Simulation summary

Q: What does r2SCAN+rVV10 give for V3Mn4Al (space group Pmmm)?
A: The volume that the moments add is 15.03 % and the magnetic deformation is 2.84 %.